First-principles data

crystal & symmetry & theory & result \\
\hline
strontium zirconium vanadium oxide (Sr2ZrVO6) & No. 2 & r²SCAN+U & average Sr Bader charge 1.62 e; average Zr Bader charge 2.61 e; average V Bader charge 2.25 e; average O Bader charge -1.35 e \\
Mg3Pd3Ga8 intermetallic & No. 71 & DFT (r2SCAN) & interband part of Im ε(ω) at a photon energy of 3 eV 14; interband part of Im ε(ω) at a photon energy of 5 eV 5.3 \\
Ti4Pd3Zn2 intermetallic & No. 164 & DFT (r2SCAN) & free-carrier plasma energy without interband screening 2.62 eV; smallest principal value of unscreened ħω_p 2.33 eV; energy of the lowest plasmon mode 13.42 eV; quasi-static Q_LSPR (−ε1/ε2) at 633 nm 0.14; percentage of solar radiation absorbed by an opaque slab 43 %; light transmittance τv of a 10 nm layer 27 % \\
ZnInGaTeS3 & P1 & r²SCAN+rVV10 & electron effective mass 0.23 mₑ \\